{"compound": "trigonal Ca2SrN2", "space_group": "P-3m1", "system": "phosphorus at the nitrogen position, 1 in 12", "method": "GW (G0W0 from r2SCAN)", "calculated widest gap near the Fermi level [eV]": 2.444, "calculated gap between filled and empty levels [eV]": 2.444}
{"compound": "rhombohedral HgCd3MgTe5", "space_group": "R3m", "system": "bismuth at the tellurium position (next to 3 Cd and 1 Mg), 1 in 20", "method": "hybrid DFT (HSE06)", "remark": "doubtful: a missing or small moment may come from starting with too little spin, or none", "calculated widest gap near the Fermi level [eV]": 0.685, "net spin moment of the cell [μB]": 0.000, "largest spin moment on one atom [μB]": 0.000}
{"compound": "BaOsF6", "space_group": "R-3m", "system": "K substituting for Ba, 1 in 4", "method": "r2SCAN+D3(BJ)-ATM", "calculated widest gap near the Fermi level [eV]": 0.894, "calculated gap between filled and empty levels [eV]": 0.000}
{"compound": "cubic Ag3NaS2", "space_group": "Fd-3m", "system": "neutral silver vacancy, 24-atom cell", "method": "hybrid DFT (HSE06)", "remark": "doubtful: a missing or small moment may come from starting with too little spin, or none", "calculated widest gap near the Fermi level [eV]": 1.846, "calculated gap between filled and empty levels [eV]": 0.000}
{"compound": "rhombohedral HfBaS3", "space_group": "R-3c", "system": "neutral barium vacancy, 30-atom cell", "method": "hybrid DFT (HSE06)", "remark": "doubtful: the moment doesn't fit the electron count, so bands are partly filled on this k-mesh", "calculated widest gap near the Fermi level [eV]": 1.355, "calculated gap between filled and empty levels [eV]": 0.000, "net spin moment of the cell [μB]": 1, "largest spin moment on one atom [μB]": 0.229}
{"compound": "orthorhombic TiBr2I", "space_group": "Amm2", "system": "neutral oxygen interstitial, 32-atom cell", "method": "DFT (r2SCAN)", "calculated widest gap near the Fermi level [eV]": 0.422, "calculated gap between filled and empty levels [eV]": 0.392}
{"compound": "wadsleyite-type Zn2SiO4", "system": "niobium at the silicon position, 1 in 4", "method": "DFT (PBEsol)", "remark": "doubtful: the moment doesn't fit the electron count, so bands are partly filled on this k-mesh", "calculated widest gap near the Fermi level [eV]": 2.111, "calculated gap between filled and empty levels [eV]": 0.000, "experiment": "undoped Zn2SiO4 (willemite, R-3): band gap 5.4 eV"}
{"compound": "tetragonal In4CuAg3Te8", "space_group": "P-4", "system": "silicon at the indium position (site 2 of 3), 1 in 8", "method": "r2SCAN+D3(BJ)", "calculated widest gap near the Fermi level [eV]": 0.300, "calculated gap between filled and empty levels [eV]": 0.000}
{"compound": "orthorhombic InLaOSe2", "space_group": "Aem2", "system": "yttrium at the lanthanum position, 1 in 8", "method": "DFT (r2SCAN)", "calculated widest gap near the Fermi level [eV]": 1.281, "calculated gap between filled and empty levels [eV]": 1.281}
{"compound": "rhombohedral TlLiNa2Cl6", "space_group": "R3", "system": "silver at the sodium position (site 1 of 2), 1 in 6", "method": "hybrid DFT (HSE06)", "calculated widest gap near the Fermi level [eV]": 2.944, "calculated gap between filled and empty levels [eV]": 2.944}
{"compound": "perovskite YGaO3", "space_group": "Pnma", "method": "hybrid DFT (HSE06)", "calculated widest gap near the Fermi level [eV]": 5.819, "calculated gap between filled and empty levels [eV]": 5.819}
{"compound": "orthorhombic ZnBaO2", "space_group": "Cmcm", "system": "neutral barium vacancy, 32-atom cell", "method": "hybrid DFT (HSE06)", "calculated widest gap near the Fermi level [eV]": 3.375, "calculated gap between filled and empty levels [eV]": 0.000, "net spin moment of the cell [μB]": 2, "largest spin moment on one atom [μB]": 0.406}